Simulation summary

Compound & Case & Method & Remark & Gibbs energy of activation at 25 °C taken as the largest increase from the reactants or any preceding minimum [kJ mol⁻¹] \\
\hline
OH⁻-induced Si–Si cleavage of SiH(SiH$_{3}$)F-SiH$_{3}$ in water (cluster model for Si) & explicit solvation by 3 further H2O, 1 mol dm⁻³ etchant, associative mechanism as an alternative to the lowest route found & DLPNO-CCSD(T)/CBS//B3LYP-D4 plus ωB97M-V/SMD solvation & this method missed its lab check & 42.2 \\